Calculated properties

* baddeleyite (ZrO2), silicon-oxygen pair (Si_Zr–O_i), charge -1, spin 1/2, about C1 symmetry, nucleus: Zr with 7 O at 2.08 to 2.21 Å, 3.28 Å from the atom with the most spin: PBEsol on HSE06 geometries (remark: this charge is never the stable one) quadrupole coupling eQVzz/h of ⁹¹Zr 32.9 MHz, net spin on the atom (in its Voronoi cell) 0.004 electrons